Relaxed structures from a DFT study of interstitial He at the C core of the Frank partial of vacancy type in SiC (P63mc)

They can include metastable forms and reference structures, such as a clean host or a free molecule. Learned potentials proposed many of the starting structures, and made any amorphous part.

The defect in the dipole's cell (C360HeSi360), relaxed in r2SCAN with forces of up to 0.16 eV/Å left:
721
Lattice="15.9459 -19.0004 0.0069 16.0182 19.0004 0.1043 0 0 12.3107" pbc="T T T"
Si 17.696 -13.536 0.039
C 17.715 -11.621 0.045
Si 15.941 -10.965 0.028
C 15.947 -9.073 0.032
Si 16.002 -5.933 0.046
Si 12.594 -3.368 0.042
Si 3.513 0.339 0.031
C 3.553 2.274 0.037
Si 21.263 -10.863 0.067
C 21.262 -8.981 0.062
Si 19.482 -8.423 0.054
Si 24.807 -8.038 0.067
C 19.496 -6.538 0.062
Si 21.25 -5.859 0.07
C 16.059 -4.064 0.067
C 21.268 -3.995 0.083
Si 17.818 -3.437 0.084
C 17.896 -1.565 0.116
C 12.746 -1.539 0.095
Si 11.044 -0.915 0.097
Si 16.157 -0.94 0.108
Si 21.37 -0.911 0.133
He 5.846 -0.706 0.133
C 11.039 0.882 0.127
C 16.128 0.926 0.134
Si 14.39 1.54 0.122
C 8.957 2.834 0.103
Si 5.357 2.977 0.076
C 14.286 3.4 0.109
C 19.487 3.422 0.13
Si 10.72 3.729 0.103
Si 21.243 3.991 0.132
Si 16.027 4.053 0.114
C 5.353 4.924 0.07
C 10.679 5.589 0.092
Si 7.104 5.758 0.08
C 21.27 5.85 0.099
C 16.006 5.927 0.1
Si 12.453 6.366 0.094
Si 17.768 6.574 0.1
C 7.126 7.662 0.072
C 12.469 8.245 0.083
C 17.771 8.467 0.085
Si 10.663 8.678 0.078
Si 15.995 9.08 0.083
C 10.67 10.559 0.065
Si 9.226 0.982 0.158
Si 19.54 1.552 0.188
C 21.275 0.917 0.279
C 8.069 -3.41 1.34
Si 8.015 -5.278 1.435
C 25.257 0.462 1.353
C 16.756 -16.74 1.542
C 13.225 -14.04 1.528
C 9.731 -11.112 1.519
Si 13.287 -10.831 1.544
C 13.28 -8.943 1.548
C 7.954 -8.408 1.494
Si 11.53 -8.171 1.526
C 11.554 -6.296 1.526
C 6.192 -5.679 1.486
Si 9.874 -3.087 1.526
C 2.64 -2.885 1.49
Si 4.474 -2.279 1.498
Si 24.237 -1.103 1.538
Si 0.747 0.334 1.514
Si 27.178 0.529 1.501
C 18.599 -14.172 1.582
Si 15.022 -13.484 1.55
Si 20.38 -13.467 1.603
C 15.042 -11.568 1.562
C 20.394 -11.552 1.603
Si 18.602 -10.975 1.588
C 18.605 -9.081 1.589
C 23.933 -8.744 1.606
Si 16.838 -8.452 1.576
Si 22.128 -8.295 1.603
C 16.863 -6.566 1.585
C 22.131 -6.43 1.608
Si 13.367 -5.852 1.56
Si 18.626 -5.932 1.601
Si 23.878 -5.707 1.601
C 18.667 -4.061 1.62
C 13.438 -4.003 1.583
C 23.856 -3.888 1.596
Si 15.214 -3.428 1.607
Si 20.414 -3.401 1.628
Si 25.508 -2.976 1.595
C 29.113 -2.935 1.584
C 15.31 -1.562 1.642
C 10.045 -1.247 1.644
Si 13.585 -0.935 1.639
C 4.386 -0.306 1.619
C 30.867 -0.303 1.59
C 6.29 2.398 1.631
C 27.355 2.518 1.585
Si 2.631 2.907 1.568
Si 29.175 3.026 1.612
Si 8.011 3.31 1.639
C 11.664 3.299 1.645
Si 23.87 3.798 1.577
Si 13.402 3.978 1.645
C 8.019 5.217 1.624
C 23.927 5.641 1.591
C 13.365 5.83 1.635
C 18.637 5.933 1.642
Si 25.748 5.995 1.61
Si 9.77 6.091 1.628
Si 15.122 6.533 1.636
Si 20.412 6.51 1.635
C 9.798 7.975 1.618
Si 7.984 8.38 1.609
C 15.125 8.42 1.624
C 20.419 8.392 1.619
Si 23.994 8.71 1.606
Si 13.332 8.937 1.62
Si 18.66 9.084 1.621
C 13.326 10.837 1.607
C 18.653 10.985 1.61
Si 11.519 11.296 1.603
Si 22.215 11.412 1.604
Si 16.87 11.639 1.608
C 11.505 13.211 1.593
C 16.857 13.562 1.598
Si 13.227 14.087 1.59
Si 18.659 14.187 1.598
Si 14.972 16.757 1.587
C 20.506 -1.541 1.665
Si 18.749 -0.936 1.661
C 8.825 -0.233 1.697
C 13.566 0.911 1.66
C 18.698 0.928 1.713
Si 11.822 1.482 1.664
Si 16.961 1.56 1.677
C 16.891 3.437 1.655
C 22.085 3.36 1.676
Si 18.637 4.057 1.664
C 7.495 -0.755 1.933
Si 22.165 1.516 1.859
Si 6.098 0.488 2.091
Si 7.26 -2.545 2.815
Si 24.474 1.274 2.836
C 14.024 -16.69 3.048
Si 8.864 -7.881 3.031
C 8.869 -5.998 2.998
Si 5.349 -4.933 3.025
C 5.392 -2.968 3.006
Si 15.852 -16.088 3.078
C 15.901 -14.163 3.092
Si 17.696 -13.535 3.116
Si 12.375 -13.303 3.065
C 17.715 -11.62 3.123
C 12.385 -11.393 3.079
Si 15.941 -10.964 3.105
Si 21.262 -10.863 3.144
Si 10.639 -10.585 3.061
C 15.947 -9.072 3.109
C 21.261 -8.981 3.14
C 10.615 -8.701 3.061
Si 14.191 -8.375 3.092
Si 19.481 -8.423 3.132
Si 24.807 -8.038 3.145
C 14.222 -6.501 3.1
C 19.496 -6.538 3.14
C 24.811 -6.168 3.14
Si 16.002 -5.933 3.123
Si 21.25 -5.859 3.147
Si 10.694 -5.612 3.059
Si 26.532 -5.269 3.138
C 16.06 -4.064 3.144
C 10.764 -3.753 3.076
Si 12.591 -3.367 3.12
Si 23.004 -3.314 3.133
C 26.501 -3.341 3.133
Si 28.162 -2.335 3.117
C 23.166 -1.418 3.106
C 1.644 -0.311 3.066
C 28.049 -0.272 3.067
Si 3.446 0.329 3.12
Si 29.941 0.357 3.121
C 3.543 2.277 3.118
C 24.689 3.091 3.098
Si 26.535 3.321 3.129
C 5.347 4.945 3.144
C 26.595 5.24 3.149
Si 23.07 6.324 3.139
C 7.126 7.665 3.149
C 23.076 8.194 3.144
C 10.67 10.559 3.143
C 21.315 10.846 3.146
C 15.983 10.984 3.149
Si 14.183 11.551 3.144
Si 19.554 11.598 3.147
C 14.157 13.493 3.132
C 19.554 13.523 3.137
Si 15.94 14.191 3.135
C 15.903 16.119 3.128
Si 17.725 16.76 3.139
C 21.268 -3.995 3.161
Si 17.818 -3.437 3.161
C 17.896 -1.565 3.193
C 12.741 -1.537 3.175
Si 11.037 -0.917 3.182
Si 16.158 -0.94 3.184
Si 21.37 -0.911 3.211
C 11.036 0.881 3.21
C 16.129 0.926 3.21
Si 14.391 1.54 3.197
C 8.957 2.835 3.183
Si 5.342 3.024 3.159
C 14.287 3.4 3.186
C 19.487 3.422 3.208
Si 10.722 3.73 3.182
Si 21.243 3.991 3.21
Si 16.028 4.054 3.191
C 10.678 5.59 3.17
Si 7.105 5.763 3.158
C 21.27 5.85 3.177
C 16.006 5.927 3.178
Si 12.453 6.366 3.172
Si 17.769 6.574 3.178
C 12.469 8.245 3.161
C 17.771 8.467 3.163
Si 10.663 8.678 3.156
Si 21.325 8.957 3.154
Si 15.995 9.08 3.161
Si 9.228 0.985 3.262
Si 19.54 1.552 3.265
C 21.275 0.917 3.357
C 8.059 -3.39 4.432
C 25.257 0.462 4.431
Si 8.013 -5.266 4.518
Si 6.106 0.46 4.466
C 16.754 -16.739 4.622
C 13.225 -14.039 4.605
Si 15.021 -13.483 4.628
C 15.042 -11.568 4.639
C 9.731 -11.111 4.597
Si 13.287 -10.83 4.622
C 13.28 -8.943 4.626
C 7.954 -8.407 4.572
Si 11.53 -8.171 4.603
C 11.553 -6.295 4.602
Si 13.367 -5.852 4.637
C 6.192 -5.676 4.565
Si 9.867 -3.077 4.608
C 2.641 -2.885 4.565
Si 4.48 -2.272 4.567
Si 24.237 -1.103 4.615
Si 0.743 0.335 4.602
Si 27.178 0.529 4.579
C 18.597 -14.17 4.661
Si 20.378 -13.464 4.688
C 20.393 -11.55 4.682
Si 18.601 -10.974 4.666
C 18.605 -9.081 4.666
C 23.933 -8.743 4.684
Si 16.838 -8.451 4.653
Si 22.128 -8.295 4.681
C 16.863 -6.565 4.663
C 22.131 -6.429 4.685
Si 18.626 -5.932 4.679
Si 23.878 -5.707 4.679
C 18.667 -4.061 4.697
C 13.439 -4.003 4.66
C 23.856 -3.888 4.674
Si 15.215 -3.428 4.684
Si 20.414 -3.401 4.706
Si 25.508 -2.976 4.673
C 29.112 -2.935 4.662
C 15.313 -1.562 4.718
C 20.506 -1.541 4.742
C 10.028 -1.237 4.728
Si 13.589 -0.934 4.714
Si 18.749 -0.936 4.738
C 4.372 -0.324 4.653
C 30.864 -0.303 4.673
C 13.572 0.911 4.734
Si 11.831 1.484 4.742
C 6.277 2.428 4.711
C 27.355 2.518 4.663
Si 2.628 2.91 4.65
Si 29.174 3.027 4.69
Si 8.006 3.316 4.719
C 11.668 3.3 4.721
C 16.891 3.437 4.733
Si 23.87 3.798 4.655
Si 13.404 3.979 4.722
Si 18.637 4.057 4.741
C 8.019 5.221 4.702
C 23.927 5.641 4.668
C 13.366 5.831 4.712
C 18.637 5.933 4.72
Si 25.748 5.995 4.688
Si 9.77 6.093 4.707
Si 15.123 6.533 4.714
Si 20.412 6.51 4.713
C 9.798 7.976 4.696
Si 7.984 8.381 4.688
C 15.125 8.42 4.702
C 20.419 8.392 4.697
Si 23.994 8.711 4.684
Si 13.332 8.938 4.698
Si 18.66 9.085 4.699
C 13.326 10.838 4.685
C 18.653 10.986 4.688
Si 11.519 11.296 4.68
Si 22.215 11.414 4.683
Si 16.87 11.64 4.686
C 11.505 13.211 4.671
C 16.857 13.562 4.675
Si 13.227 14.087 4.668
Si 18.66 14.189 4.676
Si 14.971 16.757 4.666
C 8.795 -0.201 4.814
C 18.698 0.928 4.791
Si 16.961 1.56 4.754
C 22.085 3.36 4.754
Si 22.165 1.516 4.937
C 7.437 -0.723 5.074
Si 7.245 -2.486 5.906
Si 24.474 1.274 5.914
C 14.023 -16.69 6.126
Si 12.375 -13.303 6.143
Si 10.639 -10.585 6.138
C 10.615 -8.701 6.138
Si 8.864 -7.879 6.108
C 8.87 -5.996 6.074
Si 10.694 -5.611 6.135
Si 5.351 -4.924 6.103
C 5.389 -2.961 6.082
C 1.676 -0.306 6.142
C 28.047 -0.272 6.145
Si 15.85 -16.087 6.156
C 15.9 -14.162 6.17
Si 17.695 -13.533 6.194
C 17.714 -11.618 6.201
C 12.385 -11.393 6.156
Si 15.941 -10.964 6.183
Si 21.262 -10.861 6.222
C 15.946 -9.072 6.187
C 21.261 -8.979 6.218
Si 14.191 -8.375 6.17
Si 19.481 -8.422 6.209
Si 24.807 -8.038 6.223
C 14.222 -6.501 6.177
C 19.496 -6.538 6.218
C 24.811 -6.168 6.218
Si 16.002 -5.933 6.201
Si 21.25 -5.859 6.225
Si 26.532 -5.269 6.216
C 16.06 -4.064 6.222
C 21.268 -3.995 6.239
C 10.765 -3.752 6.15
Si 12.593 -3.366 6.196
Si 17.818 -3.437 6.239
Si 23.004 -3.313 6.211
C 26.5 -3.341 6.211
Si 28.161 -2.335 6.195
C 12.748 -1.537 6.249
C 23.166 -1.418 6.184
Si 3.509 0.337 6.184
Si 29.936 0.357 6.199
C 3.55 2.276 6.191
Si 5.349 2.999 6.232
C 24.689 3.091 6.176
Si 26.535 3.321 6.207
C 5.348 4.938 6.224
C 26.595 5.24 6.227
C 10.68 5.591 6.247
Si 7.102 5.763 6.236
Si 23.07 6.324 6.216
Si 12.454 6.367 6.249
C 7.125 7.666 6.227
C 12.47 8.246 6.239
C 23.075 8.194 6.221
C 17.771 8.467 6.241
Si 10.663 8.679 6.233
Si 21.325 8.957 6.232
Si 15.996 9.08 6.239
C 10.67 10.56 6.221
C 21.315 10.847 6.223
C 15.983 10.984 6.227
Si 14.184 11.552 6.222
Si 19.555 11.601 6.225
C 14.158 13.494 6.21
C 19.556 13.526 6.215
Si 15.942 14.193 6.213
C 15.908 16.123 6.206
Si 17.734 16.766 6.215
C 17.897 -1.565 6.271
Si 11.046 -0.912 6.252
Si 16.159 -0.94 6.262
Si 21.37 -0.911 6.289
C 11.053 0.886 6.283
C 16.13 0.926 6.288
Si 9.244 0.995 6.325
Si 14.393 1.54 6.275
Si 19.54 1.552 6.343
C 8.964 2.841 6.259
C 14.288 3.401 6.263
C 19.487 3.422 6.285
Si 10.724 3.731 6.259
Si 21.243 3.99 6.287
Si 16.028 4.054 6.269
C 21.27 5.85 6.254
C 16.007 5.927 6.256
Si 17.769 6.574 6.256
C 21.275 0.917 6.435
C 8.066 -3.397 7.507
C 25.256 0.463 7.509
C 7.954 -8.408 7.648
C 6.194 -5.675 7.641
Si 8.016 -5.267 7.595
C 2.647 -2.879 7.644
Si 4.49 -2.268 7.637
C 16.755 -16.738 7.697
C 18.597 -14.17 7.737
C 13.225 -14.039 7.683
Si 15.021 -13.483 7.706
C 15.042 -11.568 7.717
C 9.731 -11.111 7.674
Si 18.601 -10.973 7.743
Si 13.287 -10.83 7.7
C 18.605 -9.08 7.744
C 13.281 -8.943 7.703
Si 16.838 -8.451 7.731
Si 11.531 -8.171 7.68
C 16.862 -6.565 7.74
C 11.555 -6.296 7.678
Si 13.367 -5.852 7.714
C 13.44 -4.003 7.736
Si 9.872 -3.079 7.681
C 29.113 -2.935 7.739
Si 24.237 -1.103 7.693
C 4.414 -0.311 7.72
C 30.866 -0.303 7.746
Si 0.745 0.335 7.668
Si 27.177 0.529 7.657
C 27.355 2.518 7.741
Si 2.629 2.909 7.721
Si 23.87 3.798 7.733
C 23.927 5.641 7.746
C 11.505 13.211 7.749
Si 13.227 14.087 7.746
Si 14.972 16.757 7.742
Si 20.377 -13.461 7.759
C 20.393 -11.548 7.759
C 23.933 -8.743 7.762
Si 22.128 -8.295 7.759
C 22.131 -6.429 7.763
Si 18.626 -5.932 7.757
Si 23.878 -5.707 7.757
C 18.667 -4.061 7.775
C 23.856 -3.888 7.752
Si 15.216 -3.428 7.761
Si 20.414 -3.401 7.783
Si 25.508 -2.976 7.751
C 15.314 -1.562 7.795
C 20.506 -1.541 7.82
C 10.054 -1.241 7.799
Si 13.59 -0.934 7.791
Si 18.749 -0.936 7.816
C 8.838 -0.204 7.846
C 13.576 0.911 7.814
Si 11.835 1.485 7.818
Si 16.961 1.56 7.833
C 6.289 2.418 7.769
Si 29.174 3.027 7.768
Si 8.014 3.318 7.79
C 11.669 3.301 7.8
C 16.891 3.437 7.811
C 22.085 3.36 7.832
Si 13.404 3.98 7.801
Si 18.637 4.057 7.819
C 8.019 5.222 7.778
C 13.366 5.831 7.79
C 18.637 5.933 7.798
Si 25.748 5.995 7.765
Si 9.77 6.093 7.783
Si 15.123 6.533 7.792
Si 20.412 6.51 7.79
C 9.798 7.976 7.774
Si 7.984 8.381 7.765
C 15.125 8.42 7.78
C 20.419 8.392 7.774
Si 23.994 8.71 7.761
Si 13.332 8.938 7.776
Si 18.661 9.085 7.777
C 13.326 10.838 7.762
C 18.654 10.986 7.766
Si 11.519 11.296 7.758
Si 22.216 11.415 7.76
Si 16.871 11.641 7.763
C 16.859 13.565 7.753
Si 18.663 14.193 7.753
C 18.698 0.928 7.869
C 7.491 -0.739 7.986
Si 22.165 1.516 8.015
Si 6.108 0.494 8.138
Si 7.266 -2.507 8.985
Si 24.473 1.274 8.992
C 8.874 -6.004 9.15
C 14.025 -16.69 9.204
Si 15.853 -16.088 9.233
C 15.901 -14.163 9.248
Si 12.375 -13.303 9.221
C 12.385 -11.393 9.234
Si 10.64 -10.586 9.216
C 10.617 -8.703 9.215
Si 14.191 -8.375 9.248
Si 8.866 -7.884 9.184
Si 10.696 -5.614 9.212
Si 5.354 -4.925 9.179
C 10.77 -3.756 9.226
C 5.397 -2.96 9.155
C 1.656 -0.31 9.21
C 28.05 -0.272 9.223
Si 3.465 0.329 9.249
Si 17.697 -13.536 9.272
C 17.715 -11.62 9.278
Si 15.941 -10.964 9.261
Si 21.262 -10.863 9.301
C 15.947 -9.072 9.265
C 21.261 -8.98 9.296
Si 19.481 -8.422 9.287
Si 24.807 -8.038 9.3
C 14.222 -6.501 9.255
C 19.496 -6.538 9.295
C 24.811 -6.168 9.295
Si 16.002 -5.933 9.279
Si 21.25 -5.859 9.303
Si 26.532 -5.269 9.294
C 16.06 -4.064 9.3
C 21.268 -3.995 9.316
Si 12.596 -3.368 9.273
Si 17.818 -3.437 9.316
Si 23.004 -3.314 9.288
C 26.501 -3.341 9.288
Si 28.162 -2.335 9.273
C 17.896 -1.565 9.349
C 12.752 -1.539 9.328
C 23.166 -1.418 9.262
Si 11.051 -0.916 9.331
Si 16.159 -0.94 9.34
Si 29.942 0.357 9.277
C 3.548 2.276 9.264
C 8.962 2.836 9.333
Si 5.345 3.025 9.304
C 24.689 3.091 9.253
Si 26.535 3.321 9.285
C 14.287 3.4 9.342
Si 10.724 3.73 9.336
Si 16.028 4.054 9.347
C 5.348 4.947 9.297
C 26.595 5.24 9.305
C 10.68 5.59 9.325
Si 7.105 5.765 9.313
C 21.27 5.85 9.332
C 16.006 5.927 9.333
Si 23.07 6.324 9.294
Si 12.454 6.366 9.327
Si 17.769 6.574 9.333
C 7.126 7.666 9.305
C 12.47 8.246 9.316
C 23.076 8.194 9.298
C 17.771 8.467 9.318
Si 10.663 8.678 9.311
Si 21.325 8.957 9.309
Si 15.996 9.08 9.316
C 10.67 10.56 9.299
C 21.315 10.847 9.3
C 15.983 10.984 9.304
Si 14.184 11.552 9.299
Si 19.556 11.601 9.302
C 14.158 13.493 9.287
C 19.558 13.527 9.293
Si 15.941 14.192 9.29
C 15.906 16.121 9.283
Si 17.729 16.762 9.29
Si 21.37 -0.911 9.367
C 11.052 0.882 9.359
C 16.13 0.926 9.367
Si 9.245 0.987 9.389
Si 14.393 1.54 9.354
Si 19.539 1.552 9.421
C 19.487 3.422 9.363
Si 21.243 3.99 9.365
C 21.274 0.917 9.513
Si 6.126 0.467 10.507
C 8.079 -3.421 10.576
C 25.257 0.462 10.586
C 7.954 -8.409 10.726
C 6.195 -5.678 10.719
Si 8.02 -5.284 10.669
C 2.641 -2.884 10.719
Si 4.479 -2.273 10.711
Si 27.178 0.529 10.734
C 16.758 -16.74 10.776
C 18.6 -14.173 10.815
C 13.225 -14.04 10.761
Si 15.021 -13.484 10.783
Si 20.381 -13.47 10.844
C 15.042 -11.568 10.795
C 20.395 -11.554 10.839
C 9.731 -11.112 10.752
Si 18.602 -10.976 10.821
Si 13.288 -10.831 10.777
C 18.606 -9.082 10.822
C 13.281 -8.943 10.781
C 23.933 -8.744 10.84
Si 16.838 -8.452 10.809
Si 22.128 -8.295 10.837
Si 11.531 -8.172 10.758
C 16.863 -6.566 10.818
C 22.131 -6.43 10.841
C 11.555 -6.297 10.757
Si 13.367 -5.852 10.792
Si 18.626 -5.932 10.834
Si 23.878 -5.707 10.834
C 13.44 -4.004 10.815
C 23.856 -3.888 10.829
Si 15.215 -3.428 10.84
Si 9.88 -3.087 10.758
Si 25.508 -2.976 10.828
C 29.114 -2.935 10.817
Si 24.237 -1.103 10.771
C 4.381 -0.314 10.78
C 30.87 -0.303 10.827
Si 0.753 0.334 10.753
C 27.355 2.518 10.818
Si 2.633 2.906 10.802
Si 29.175 3.026 10.845
Si 23.87 3.798 10.811
C 23.927 5.641 10.824
Si 25.748 5.995 10.843
Si 7.985 8.38 10.843
Si 23.994 8.71 10.839
C 13.326 10.838 10.84
C 18.654 10.985 10.843
Si 11.519 11.296 10.836
Si 22.215 11.413 10.837
Si 16.87 11.64 10.841
C 11.506 13.211 10.826
C 16.857 13.563 10.83
Si 13.227 14.087 10.823
Si 18.66 14.189 10.83
Si 14.973 16.757 10.82
C 18.667 -4.061 10.853
Si 20.414 -3.401 10.861
C 15.313 -1.562 10.874
C 20.506 -1.541 10.898
C 10.048 -1.247 10.874
Si 13.59 -0.935 10.871
Si 18.748 -0.936 10.895
C 8.821 -0.222 10.915
C 13.571 0.911 10.892
C 18.698 0.928 10.947
Si 11.829 1.483 10.897
Si 16.961 1.56 10.911
C 6.283 2.42 10.853
Si 8.008 3.313 10.868
C 11.666 3.299 10.878
C 16.891 3.437 10.889
C 22.085 3.36 10.909
Si 13.403 3.979 10.879
Si 18.637 4.057 10.897
C 8.02 5.219 10.855
C 13.365 5.83 10.868
C 18.637 5.933 10.875
Si 9.77 6.092 10.861
Si 15.123 6.533 10.869
Si 20.412 6.51 10.868
C 9.799 7.976 10.851
C 15.125 8.42 10.857
C 20.419 8.392 10.851
Si 13.332 8.937 10.853
Si 18.661 9.085 10.854
C 7.474 -0.765 11.054
Si 22.165 1.516 11.092
Si 7.268 -2.531 12.022
Si 24.474 1.274 12.069
C 8.873 -6.005 12.23
C 5.391 -2.972 12.232
C 14.024 -16.69 12.281
Si 15.853 -16.088 12.31
C 15.901 -14.164 12.325
Si 12.375 -13.303 12.298
C 12.385 -11.394 12.312
Si 10.64 -10.586 12.294
C 10.617 -8.703 12.293
Si 14.191 -8.376 12.325
Si 8.865 -7.885 12.264
C 14.222 -6.501 12.333
Si 10.696 -5.616 12.291
Si 5.349 -4.93 12.256
C 10.769 -3.758 12.306
Si 28.162 -2.335 12.35
C 23.166 -1.418 12.34
C 1.682 -0.308 12.297
C 28.049 -0.272 12.3
C 24.689 3.091 12.331
C 24.811 -6.168 12.373
Si 26.532 -5.269 12.371
Si 23.004 -3.313 12.366
C 26.501 -3.341 12.366
Si 29.94 0.356 12.354
Si 26.535 3.321 12.362
C 26.595 5.24 12.382
Si 23.07 6.324 12.372
C 23.076 8.194 12.377
Si 21.325 8.956 12.387
C 21.314 10.846 12.378
C 15.983 10.984 12.382
Si 14.184 11.552 12.377
Si 19.554 11.599 12.38
C 14.158 13.494 12.365
C 19.554 13.523 12.37
Si 15.942 14.192 12.367
C 15.908 16.122 12.361
Si 17.734 16.764 12.369
